DFT results

IrSi (Pnma), MnP-type structure, axes b < a < c, in shear on (101) along [010], other stresses relaxed / r2SCAN meta-GGA / E_strain at shear strain γ = 1.4%: 1.0 meV/atom / E_strain at shear strain γ = 3.5%: 6.1 meV/atom / E_strain at shear strain γ = 7%: 23.8 meV/atom / E_strain at shear strain γ = 10.5%: 50.8 meV/atom / E_strain at shear strain γ = 14%: 82.6 meV/atom
wurtzite-structure ZnO containing 16.7 at.% sodium and 16.7 at.% yttrium relative to total cations, no applied stress, one SQS realization with cell contents Zn₃₂Na₈Y₈O₄₈ / HSE06 hybrid DFT (remark: not checked against measurements) / stiffened longitudinal acoustic velocity along c: 5.50 km s⁻¹
w-InN, substitutional cadmium on the indium site (CdIn) / r2SCAN meta-GGA / unpaired-electron count n_unp at a net charge of 0: 1 / unpaired-electron count n_unp at a net charge of -1: 0.0
ReCl₅ + SiH₂ → Re(SiH₂Cl)Cl₄ (insertion, gas phase) / collision theory for hard spheres 5 Å across (remark: not checked against measurements; no saddle was found, and the real rate may be far lower; may be far slower at low pressure) / decadic logarithm of an upper limit on the reaction rate constant in cm³ per molecule per second at 100 °C in the high-pressure limit: -9.4 / decadic logarithm of an upper limit on the reaction rate constant in cm³ per molecule per second at 200 °C in the high-pressure limit: -9.3 / decadic logarithm of an upper limit on the reaction rate constant in cm³ per molecule per second at 300 °C in the high-pressure limit: -9.3 / decadic logarithm of an upper limit on the reaction rate constant in cm³ per molecule per second at 400 °C in the high-pressure limit: -9.2
α-quartz SiO₂, zirconium–copper defect pair (Zr_Si–Cuᵢ), lowest formation energy configuration for each q / r2SCAN meta-GGA (remark: not checked against measurements) / charge-state +2 relaxation volume, Fermi level pinned to the valence band edge: 15.1 Å³ / trace of the relaxation volume tensor for q = +2, EF at the CBM: 45.0 Å³
InF₃(01-12) surface, ligand transfer F* + SiCl4 → Cl* + SiFCl3, which hands Cl to a top In atom (originally bonded to 6 F; already with 1 Cl in place of as many F), 1.17 nm² surface cell / transition-state theory on ωB97M-V//r2SCAN+rVV10 (remark: r2SCAN+rVV10 missed its lab check on barriers; a lower path may exist) / log10(rate/s⁻¹) per free site, from the gas at 1 Torr and 150 °C: -2.0 / log10(rate/s⁻¹) per free site, from the gas at 1 Torr and 250 °C: -1.4 / log10(rate/s⁻¹) per free site, from the gas at 1 Torr and 350 °C: -0.9 / log10 of the first-order rate constant in s⁻¹ for reaction of the adsorbed reactant at 150 °C: 3.9 / log10 of the first-order rate constant in s⁻¹ for reaction of the adsorbed reactant at 250 °C: 5.5 / log10 of the first-order rate constant in s⁻¹ for reaction of the adsorbed reactant at 350 °C: 6.5
atomic S on the TiN(100) surface, 1.4 S/nm², most stable site / r2SCAN+rVV10 on rescaled rev-vdW-DF2 geometries (remark: the same calculation in rev-vdW-DF2 missed its lab check on pure metals) / adsorption energy Ead of sulfur with μ_S = E(H₂S) − E(H₂) (gas-phase molecules, Ead < 0 exothermic): -0.87 eV
hafnon (HfSiO₄), substitutional zirconium on the silicon site (ZrSi) / r2SCAN meta-GGA (remark: this charge state isn't settled) / nearest-neighbour distance dNN of Zr (neighbour: O), charge -4: 1.97 Å / zirconium displacement from the lattice site in the -4 charge state: 0.34 Å
near-interface Ge vacancy, SiO₂ on relaxed (001) Si₀.₂₅Ge₀.₇₅, in the Si₀.₂₅Ge₀.₇₅, 2.1 Å away from interface 2, site bonded to 2 germanium and 2 silicon atoms / HSE06 hybrid DFT (remark: one site in one model) / net spin magnetic moment in charge state +1: 1 μB / shortest distance between neighbouring atoms across the vacancy, Si-Ge, charge state +1: 2.54 Å / highest Hirshfeld atomic spin density, on Ge, q = +1: 0.43 μB
β-Si3N4(0001) with 6.0 OH and 6.0 NH per nm², one impact of a neutral 25 eV Ar atom, incident along the normal, on a line that passes 1.51 Å from H 1.1 Å above the top and 0.44 Å from H 0.5 Å above the top, slab at 0 K, depths below the host's highest atom, negative above it / r2SCAN molecular dynamics (remark: one trajectory, not a mean) / projectile's kinetic energy 39.9 fs into the simulation: 3.12 eV / projectile's kinetic energy 59.6 fs into the simulation: 1.01 eV / projectile's kinetic energy 94 fs into the simulation: 3.51 eV / projectile's kinetic energy 122.6 fs into the simulation: 4.23 eV / projectile's kinetic energy 149.9 fs into the simulation: 4.58 eV / projectile's kinetic energy 177.1 fs into the simulation: 4.62 eV
m-HfO₂, iridium interstitial (Irᵢ), charge +2, spin 1/2, about Ci symmetry, nucleus: Hf with 7 O at 2.04 to 2.25 Å and 1 Ir at 2.58 Å, 2.58 Å from the atom with the most spin, mean of 2 alike / r2SCAN on HSE06 geometries / spin density integrated over the atom's Voronoi cell: -0.003 electrons
aqueous cleavage of the Si-O bond of Si(OH)2-O in the ring Si(OH)2O(SiH2O)3 (a cluster model of SiO2) by OH⁻ with N(CH3)4⁺, explicit solvation by 3 extra waters, 1 molar etchant in preassociated form, associative channel / B3LYP-D4/C-PCM (remark: this method missed its lab check) / Gibbs free energy increase at 25 °C between the two points that define the ωB97M-V barrier: 67.6 kJ mol⁻¹